MgZn3O4 (space group Pm), neutral O vacancy (site 4 of 4), 32-atom cell, from the pure elements by PBE+D3(BJ) (remark: doubtful: it includes the strain energy of another functional's geometry) => defect formation energy 4.12 eV